Computed values

rev-vdW-DF2 gives the reaction SiCl2I* → SiClI* + Cl* on Si-terminated Mo3Si(110) (remark: this method missed its lab check) a transition-state energy relative to the adsorbed reactant of 0.35 eV. harmonic transition-state theory on rev-vdW-DF2 gives SiHF2* dissociation to SiF2* + H* at the (110) surface of molybdenum (remark: this method missed its lab check on barriers) a log10 of the rate constant of the forward reaction in s⁻¹ at 200 °C of 12.9, a log10 of the rate constant of the forward reaction in s⁻¹ at 300 °C of 13.0, a log10 of the rate constant of the forward reaction in s⁻¹ at 400 °C of 13.0 and a log10 of the reverse rate constant in s⁻¹ at 300 °C, per site at unit coverages of 11.5. ωB97M-V//ωB97X-D3(BJ) gives the Br-loss channel forming MnBr⁻ in DEA to gaseous MnBr2 (remark: not checked against measurements) a thermodynamic threshold (T = 0 K) of 2.33 eV. HSE06 on r²SCAN geometries predicts that an H atom (neighbours Zn at 1.76 Å (which has 3 O), In at 1.93 Å (4 O); nearest O at 2.65 and 2.75 Å) at an O vacancy holding two H (charge +2; as one H on metal and a hydroxyl; the missing O was bonded to 1 In and 3 Zn; nearest metals In at 2.0 Å, Zn at 2.1 Å, Zn at 2.3 Å, Zn at 2.8 Å and Zn at 3.1 Å) in amorphous phase of In-Ga-Zn-O with 3:1:1 cation stoichiometry (remark: such values missed their lab check, which had only other elements; a learned potential made the glass) has a ²H quadrupole coupling constant C_Q of 0.063 MHz and an asymmetry parameter η of the electric field gradient tensor of 0.14. r²SCAN+rVV10 predicts that the reaction AsH2C(CH3)3(g) → AsHC(CH3)3* + H* (dissociative adsorption) at the two atoms of the upper terrace's last dimer (bare Si and bare Si) on rebonded SB steps on clean Si(001)-(2×1) (surface cell area 4.73 nm²) (remark: a bare dimer is flat rather than buckled in some state; the steps were kept buckled, though a level form with spins is lower in some methods) has a transition-state interatomic distance of the As–Si bond made in the reaction of 2.39 Å, a transition-state interatomic distance of the H–Si bond made in the reaction of 2.17 Å, a R(As-H) in the transition-state geometry, bond broken of 1.63 Å and a ν_i(TS), lower bound of 751 1/cm. optB88-vdW//r²SCAN+rVV10 gives bis(ethylbenzene)molybdenum adsorbed on a full inhibitor layer of butanethiol (bound by BuSH → C4H9* + S* + ½ H2; 2.7 per nm²) on clean W(110) surface (1.48 nm² surface unit cell) (remark: not checked against measurements; a structure isn't fully relaxed) a molecular adsorption energy (negative if bound) of -1.16 eV. ωB97M-V/SMD//B3LYP-D4 predicts that the reaction H3PO4 + Sn(OH)3(OGa(OH)2(H2O)) → Sn(OH)3(OP(O)(OH)2) + Ga(OH)3(H2O) in aqueous solution (1 mol dm⁻³ in pure water, undissociated forms, no explicit solvent) (remark: checked against only a few measurements) has a Gibbs free energy of reaction at 25 °C of -6.1 kJ mol⁻¹ and a ΔE_rxn (electronic) of 3.6 kJ mol⁻¹. RPBE gives copper (Fm-3m, #225) (uniaxial tension along [111] superimposed on a constant hydrostatic tensile stress of 2 GPa, other stress components relaxed, stress and strain relative to the hydrostatic state) a Cauchy stress at 1% tensile strain of 1.61 GPa, a Cauchy stress at 2.5% tensile strain of 3.93 GPa, a Cauchy stress at 5% tensile strain of 7.36 GPa, a Cauchy stress at 7.5% tensile strain of 10.2 GPa and a Cauchy stress at 10% tensile strain of 12.5 GPa. ωB97M-V/SMD//B3LYP-D4 with no outer waters predicts that the monoanion [WF6(OH)]⁻ in water solution (capped octahedral, singlet) has a highest occupied molecular orbital (HOMO) energy of -12.178 eV, an E_LUMO (possibly a diffuse state) of -0.835 eV, an implicit solvation energy of -223.0 kJ mol⁻¹ and an electric dipole moment μ (centre-of-mass origin) of 3.36 D. r²SCAN ΔSCF on r²SCAN+rVV10 geometries gives a surface Co atom (bonded to H and 9 Co; level with the adsorbate-free surface's top heavy atom; one of 3 alike) beside adsorbed atomic H on clean Co(0001) surface (coverage = 1.19/nm2) (remark: its calibration, in a metal, may not carry over; about the mean of a spin-split line) a Co 2p3/2 core-level binding energy (CLBE, Fermi-level reference, aligned to one measured peak) of 778.34 eV. DFT-r2SCAN gives an O atom (bonded to 2 In and 1 Ga at 1.92 to 2.17 Å) in amorphous phase of In-Ga-Zn-O with 2:2:1 cation stoichiometry (quenched sample no. 6, free of defects) (remark: such values missed their lab check; a learned potential made the glass) a C_Q(¹⁷O) of 4.86 MHz and an asymmetry parameter η of the electric field gradient tensor of 0.58. optB88-vdW//rev-vdW-DF2 gives the conversion of adsorbed Rh(CH3)Cl2 and adsorbed hydrogen into adsorbed RhCl2 and adsorbed CH4 on Al/Rh-terminated RhAl(110) (remark: the same calculation in rev-vdW-DF2 missed its lab check) an energy barrier measured from the isolated adsorbed reactants of 0.73 eV. PBEsol (partly with r²SCAN force constants) + T-matrix and Boltzmann transport gives tin on the indium site in zinc-blende indium phosphide (1E20 defects/cc, defect charge +1, free-carrier scattering off) (remark: the same calculation in r2SCAN missed its lab check on dopants that give free carriers) an average defect scattering rate of 0.5 THz phonons from mass contrast alone of 7.1e-05 ns⁻¹, an average defect scattering rate of 1 THz phonons from mass contrast alone of 0.0018 ns⁻¹, an average defect scattering rate of 1.5 THz phonons from mass contrast alone of 0.029 ns⁻¹, an average defect scattering rate of 2 THz phonons from mass contrast alone of 0.14 ns⁻¹ and an average defect scattering rate of 3 THz phonons from mass contrast alone of 0.016 ns⁻¹. r²SCAN+rVV10 gives CoCp(CO)2 adsorbed on Si0.5Ge0.5(100)-(2×1), with one Cl on each dimer atom (associative (non-dissociative) adsorption at 0.82 nm⁻²) (remark: one random arrangement of the alloy) a shortest nonbonded distance from Co of the adsorbed species to Cl of the substrate surface of 3.53 Å. transition-state theory on HSE06-D3(BJ)//r²SCAN+rVV10 predicts that the reaction [C6H4N3]* + Ru(tmm)(CO)3 → [C6H4N3]Ru(tmm)(CO)2* + CO (Ru(tmm)(CO)3 = tricarbonyl(trimethylenemethane)ruthenium) at a full inhibitor layer of benzotriazole (bound by benzotriazole + OH* → C6H4N3* + H2O; 2.1 per nm²), less one molecule per cell, on amorphous SiO2 with 4.1×10¹⁴ OH/cm² (in-plane cell area 1.45 nm², pressure of the gas 10 Pa) (remark: not checked against measurements; a lower path may exist; an unconfirmed saddle; one patch of a glass that a learned potential made; the reference layer relaxed to a lower form; the slab has a lower form; with estimated vibrations) has a log₁₀ of the net reaction rate per surface site (s⁻¹) at 150 °C, side reactions ignored of -18.1, a log₁₀ of the net reaction rate per surface site (s⁻¹) at 250 °C, side reactions ignored of -14.8 and a log₁₀ of the net reaction rate per surface site (s⁻¹) at 350 °C, side reactions ignored of -12.5. ωB97M-V/SMD//B3LYP-D4 with no outer waters and a literature proton hydration energy predicts that the aqueous equilibrium [Zr(H3SiO4)(OH)3(H2O)2] ⇌ [Zr(H3SiO4)(OH)4(H2O)]⁻ + H⁺ (ligand, in any protonation state: silicate) (remark: this method missed its lab check; the method's mean absolute error on like measurements is 4.1 log units) has a pKa value at 25 °C of 7.5 and a ΔG° of reaction at 25 °C of 43.1 kJ mol⁻¹. unimolecular rate theory on CCSD(T)//PBE0-D3(BJ) gives gaseous ScBr3 (10 Pa in 100 Pa N2) (remark: the same calculation in ωB97M-V missed its lab check on main-group rates; the vapour is mostly oligomers, which may decompose faster; faster routes may be missing; the program warned about an electronic state) a log10 of an upper bound on the summed one-step unimolecular decomposition rates via monomers in s⁻¹ at 100 °C of -56.6, a log10 of an upper bound on the summed one-step unimolecular decomposition rates via monomers in s⁻¹ at 200 °C of -40.5, a log10 of an upper bound on the summed one-step unimolecular decomposition rates via monomers in s⁻¹ at 300 °C of -30.1 and a log10 of an upper bound on the summed one-step unimolecular decomposition rates via monomers in s⁻¹ at 400 °C of -22.8. ωB97X-D3(BJ) gives the gas-phase reaction Ru(C2H5)Cp(CO) + Si(OH)(CH3)(OSiH3)2 → RuH(OSi(CH3)(OSiH3)2)(C2H5)Cp(CO) (second reactant: a molecular model of a silanol beside a methyl; surface modeled: a low-k organosilicate) (remark: a species has a lower, rearranged form) a H···O distance for the cleaved bond in the product of 2.32 Å, a MBO(H···O) for the cleaved bond in the product of 0.00, a product Ru-H bond length (bond formed by the reaction) of 1.58 Å, a BO_Mayer(Ru–H) of the new bond in the product of 0.77, a product Ru-O bond length (bond formed by the reaction) of 2.05 Å and a BO_Mayer(Ru–O) of the new bond in the product of 0.59. rev-vdW-DF2 on r²SCAN+rVV10 geometries predicts that the reaction Si-F + NH3 → Si-NH2 + HF of one molecule with one Si-F bond in amorphous Si36F8O68 representing fluorosilicate glass (SiOF) with 7 at.% F (one 1.58 Å bond sampled as typical, leaving F initially bonded to 1 Si, attacked Si lying 1.58 Å from its F neighbour and 1.61, 1.61 and 1.61 Å from its three O neighbours) (remark: barely checked against measurements; the glass is a bond-switching model; probably about 0.2 eV too low, to judge by coupled cluster on molecules) has a transition state energy E_TS (referenced to the free gas and pristine glass) of 0.71 eV and an E_TS − E(lowest state of the molecule beside the bond) of 1.23 eV. HSE06 (partly with r²SCAN force constants) + T-matrix and Boltzmann transport predicts that Ga on Zn's site in wurtzite ZnO (P63mc) (charge +1, no free-carrier scattering, 1e20 defects/cm³) (remark: the same calculation in r2SCAN missed its lab check on dopants that give free carriers; the longest shear waves are probably too slow) has an average defect scattering rate of 0.5 THz phonons from mass contrast alone of 4.8e-05 ns⁻¹ and an average defect scattering rate of 1 THz phonons from mass contrast alone of 0.00074 ns⁻¹. HSE06 on r²SCAN geometries predicts that Ge interstitial in a-InGaZnO4 (E_F halfway between the valence and conduction band edges) (remark: not checked against measurements; a learned potential made the glass; the cell was lower at charge +3, which isn't counted) has a most stable charge state of 4 e. HSE06 on r²SCAN geometries predicts that an O atom (bonded to 1 In and 3 Zn at 1.88 to 2.20 Å) in InGaZnO4 in a low-density amorphous state at 5.24 g/cm³ (quenched sample no. 3, free of defects) (remark: such values missed their lab check; a learned potential made the glass) has a C_Q(¹⁷O) of -2.75 MHz. r²SCAN-D4/SMD//B3LYP-D4 predicts that the wet-etch step in which liquid water breaks the Si-C bond of Si(OH)3-CH2CH2SiH3 (cluster model for SiC or SiCO) (+3 explicit H2O, pure H2O, direct, no adduct) (remark: this method missed its lab check) has a Gibbs free energy of activation ΔG‡ at 25 °C for the greatest climb from the reactants or any previously reached minimum of 181.5 kJ mol⁻¹ and a log10 of the per-bond transition state theory rate in s⁻¹ at 25 °C in pure H2O of -19.0. DFT-HSE06 gives an oxygen-site vacancy in beta-gallium(III) oxide (C2/m, #12) (O site with Ga coordination number 3 and average bond distance 1.91 Å, supercell moment 1 μB for charge +1, 0 μB for charge 0, metastable atomic arrangement for charge 0) (remark: one charge is never the lowest (negative U); such values missed their lab check) a Franck–Condon energy E_FC in final charge state +1, from the ground-state geometry of initial charge state 0 of 1.37 eV, a Huang–Rhys factor for lattice relaxation after the charge-state change 0 → +1, evaluated in charge state +1 of 49, an effective phonon energy ħΩ in charge state +1, along the +1/0 configuration coordinate of 24 meV, a Franck–Condon energy E_FC in final charge state 0, from the ground-state geometry of initial charge state +1 of 1.21 eV, a Huang–Rhys factor for lattice relaxation after the charge-state change +1 → 0, evaluated in charge state 0 of 40 and an effective phonon energy ħΩ in charge state 0, along the +1/0 configuration coordinate of 25 meV.